PBE0-D3(BJ)//ωB97X-D3(BJ) run on WF4(NiPr2)⁺ formation from gas-phase WF5(NiPr2) (e⁻ + WF5(NiPr2) → WF4(NiPr2)⁺ + F + 2e⁻) (remark: not checked against measurements) finished: thermochemical onset at 0 K = 11.57 eV
ωB97M-V//ωB97X-D3(BJ) run on gas-phase dissociative ionization e⁻ + Ru(vtms)(CO)3 → Ru(vtms)(CO)2⁺ + CO + 2 e⁻, vtms: vinyltrimethylsilane (remark: not checked against measurements; far from the other functionals) finished: thermochemical onset at 0 K = 7.84 eV
PBE0-D3(BJ)//ωB97X-D3(BJ) run on gas-phase dissociative electron attachment e⁻ + CrO2(OH)(OtBu) → CrO2(OtBu)⁻ + OH (remark: not checked against measurements; the double hybrid and the other functionals disagree) finished: thermochemical onset at 0 K = 0.71 eV
CCSD(T)//ωB97X-D3(BJ) run on gas-phase dissociative ionization e⁻ + YCl2(NEtMe) → YCl2 + NEtMe⁺ (rearranged) + 2 e⁻ (remark: not checked against measurements) finished: thermochemical onset at 0 K = 9.10 eV
r2SCAN-D4//ωB97X-D3(BJ) run on the gas-phase dissociative ionization e⁻ + La(NH2)(NEtMe)2 → La(NH2)(NEtMe)⁺ + NEtMe + 2 e⁻ (remark: not checked against measurements) finished: thermochemical onset at 0 K = 7.85 eV
B2GP-PLYP-D3(BJ)//ωB97X-D3(BJ) run on the gas-phase dissociative ionization e⁻ + CrO2(OH)(OtBu) → CrO2(OH)⁺ + OtBu + 2 e⁻ (remark: not checked against measurements) finished: thermochemical onset at 0 K = 13.28 eV
r2SCAN-D4//ωB97X-D3(BJ) run on gas-phase dissociative electron attachment e⁻ + MnCp(CO)2(PF3) → MnCp(CO)2 + PF3⁻ (remark: not checked against measurements; the double hybrid and the other functionals disagree; a ground state's spin is unsure) finished: thermochemical onset at 0 K = 2.44 eV
r2SCAN-D4//ωB97X-D3(BJ) run on gas-phase dissociative ionization e⁻ + V(NtBu)Cl3 → V(NtBu)Cl2 + Cl⁺ + 2 e⁻ (remark: not checked against measurements; the double hybrid and the other functionals disagree) finished: thermochemical onset at 0 K = 16.85 eV
PBE0-D3(BJ)//ωB97X-D3(BJ) run on gas-phase dissociative ionization e⁻ + Ir(iPr-amd)(C2H4) → Ir(C2H4) + iPr-amd⁺ (rearranged) + 2 e⁻, iPr-amd: N,N'-diisopropylacetamidinato (remark: not checked against measurements) finished: thermochemical onset at 0 K = 9.31 eV
r2SCAN-D4//ωB97X-D3(BJ) run on gas-phase dissociative electron attachment e⁻ + CrCp(CO)2(NO) → CrCp(CO)2⁻ + NO (remark: not checked against measurements; the double hybrid and the other functionals disagree; a ground state's spin is unsure) finished: thermochemical onset at 0 K = 1.97 eV
r2SCAN-D4//ωB97X-D3(BJ) run on gas-phase dissociative electron attachment e⁻ + ZrH(vinyl)3 → Zr(vinyl)3 + H⁻ (remark: not checked against measurements) finished: thermochemical onset at 0 K = 2.21 eV
ωB97M-V//ωB97X-D3(BJ) run on the gas-phase dissociative ionization e⁻ + Zr(NMe2)3(SMe) → Zr(NMe2)3⁺ + SMe + 2 e⁻ (remark: not checked against measurements) finished: thermochemical onset at 0 K = 9.02 eV